DFT results

TM predicts that LiHfRhSi (space group F-43m) (remark: doubtful) has a directionally averaged hole effective mass (harmonic mean) of 0.915 m₀.
GGA-PBEsol predicts that GaAl3BP5 (space group R3m) has a directionally averaged hole effective mass (harmonic mean) of 0.315 m₀.
GGA-PBEsol gives MnHfO3 (space group R-3) (remark: doubtful) a directionally averaged hole effective mass (harmonic mean) of 3.916 m₀.
r2SCAN+rVV10 predicts that Hf2TeSe4S2 (space group C2) (remark: doubtful) has a directionally averaged hole effective mass (harmonic mean) of 0.511 m₀.
GGA-PBEsol gives tetragonal KAlSe2 (space group I-42d) a directionally averaged hole effective mass (harmonic mean) of 0.665 m₀, an elastic constant C11 of 67.46 GPa, an elastic constant C12 of 23.07 GPa, an elastic constant C13 of 19.49 GPa, an elastic constant C33 of 22.67 GPa and an elastic constant C44 of 14.13 GPa.
r²SCAN gives rhombohedral Cd3Hg2Zn2Se7 (space group R3m) a directionally averaged hole effective mass (harmonic mean) of 0.144 m₀.
GGA-PBEsol gives orthorhombic CaYCuSe3 (space group Cmcm) a directionally averaged hole effective mass (harmonic mean) of 0.531 m₀.
LDA predicts that trigonal RbInGeBr6 (space group P312) (remark: doubtful) has a directionally averaged hole effective mass (harmonic mean) of 5.385 m₀.
GGA-PBEsol gives Mg3MoAs4 (space group Pmn21) (remark: doubtful) a directionally averaged hole effective mass (harmonic mean) of 0.665 m₀.
GGA-PBEsol predicts that orthorhombic MgHg2ZnTe4 (space group Pmm2) has a directionally averaged hole effective mass (harmonic mean) of 0.085 m₀, a G_H of 14.98 GPa, an E_VRH of 40.15 GPa, a highest Γ-point phonon frequency of the simulation cell of 248.1 cm^-1, a Poisson's ratio (Hill) of 0.340 and an isotropic aggregate V_P of 3.108 km s⁻¹.
LDA predicts that rhombohedral InAlO3 (space group R3m) (remark: doubtful) has a directionally averaged hole effective mass (harmonic mean) of 1.432 m₀.
r²SCAN gives rhombohedral MgHfO3 (space group R-3) (remark: doubtful) a directionally averaged hole effective mass (harmonic mean) of 2.152 m₀.
r²SCAN gives triclinic Li2Cd2BrCl5 (space group P1) (remark: doubtful) a directionally averaged hole effective mass (harmonic mean) of 2.291 m₀.
HISS gives rhombohedral AgFe2IO6 (space group R3) (remark: doubtful) a directionally averaged hole effective mass (harmonic mean) of 3.331 m₀.
GGA-PBEsol gives tetragonal Sr2Cu2SSeF2 (space group P4mm) (remark: doubtful) a directionally averaged hole effective mass (harmonic mean) of 0.707 m₀.
r²SCAN gives GaB4P4Sb (space group I-4) a directionally averaged hole effective mass (harmonic mean) of 0.331 m₀.
r2SCAN+D3(BJ)-ATM predicts that YAl3O6 (space group R-3) has a directionally averaged hole effective mass (harmonic mean) of 1.381 m₀ and a highest Γ-point phonon frequency of the simulation cell of 729.5 cm^-1.
GGA-PBEsol predicts that cubic SrSnH6 (space group Fm-3m) has a directionally averaged hole effective mass (harmonic mean) of 0.872 m₀, a G_H of 10.66 GPa, an E_VRH of 28.10 GPa, an elastic constant C11 of 68.26 GPa and an elastic constant C12 of 4.53 GPa.
GGA-PBEsol predicts that tetragonal Li2BaSrSb2 (space group P-4m2) has a directionally averaged hole effective mass (harmonic mean) of 1.011 m₀.
BEEF-vdW gives trigonal CaCu2Te2 (space group P-3m1) a directionally averaged hole effective mass (harmonic mean) of 0.243 m₀.
rVV10 predicts that Sc6YInO12 (space group R-3) has a directionally averaged hole effective mass (harmonic mean) of 2.321 m₀.
GGA-PBEsol predicts that orthorhombic Na4TlI5 (space group Immm) has a directionally averaged hole effective mass (harmonic mean) of 0.592 m₀, a G_H of 8.26 GPa, an E_VRH of 21.32 GPa, a Poisson's ratio (Hill) of 0.291 and an isotropic aggregate V_P of 2.508 km s⁻¹.
GGA-PBEsol predicts that cubic BaSrAuSb (space group F-43m) has a directionally averaged hole effective mass (harmonic mean) of 0.237 m₀, a G_H of 20.31 GPa, an E_VRH of 52.08 GPa, an elastic constant C11 of 75.35 GPa and an elastic constant C12 of 22.10 GPa.
r2SCAN+D3(BJ) predicts that triclinic CdZnI3Br (space group P1) (remark: doubtful) has a directionally averaged hole effective mass (harmonic mean) of 0.899 m₀.
TASK gives trigonal Ba2SCl2 (space group P-3m1) (remark: doubtful) a directionally averaged hole effective mass (harmonic mean) of 4.866 m₀.
r²SCAN gives RbCdIrBr6 (space group P312) (remark: doubtful) a directionally averaged hole effective mass (harmonic mean) of 2.608 m₀.
mBEEF predicts that CdHg2ZnTe4 (space group Pmm2) (remark: doubtful: the gap is so narrow that the bands may be inverted) has a directionally averaged hole effective mass (harmonic mean) of 0.058 m₀.
GGA-PBEsol gives HfSn2SSe5 (space group P3m1) a directionally averaged hole effective mass (harmonic mean) of 0.542 m₀.
GGA-PBEsol gives monoclinic LaCuSnS3 (space group P2_1/m) a directionally averaged hole effective mass (harmonic mean) of 0.775 m₀, a G_H of 16.06 GPa, an E_VRH of 41.97 GPa, a Poisson's ratio (Hill) of 0.307 and an isotropic aggregate V_P of 3.370 km s⁻¹.
PBEsol+SOC predicts that triclinic Mg2Si2P2SbAs (space group P1) has a directionally averaged hole effective mass (harmonic mean) of 0.253 m₀.
r²SCAN gives rhombohedral Ag3LuBr6 (space group R3) (remark: doubtful) a directionally averaged hole effective mass (harmonic mean) of 1.942 m₀.
GGA-PBEsol predicts that trigonal MgZn2S2Se (space group P3m1) has a directionally averaged hole effective mass (harmonic mean) of 0.340 m₀, a G_H of 24.37 GPa, an E_VRH of 65.11 GPa, an elastic constant C11 of 107.5 GPa and an elastic constant C12 of 48.38 GPa.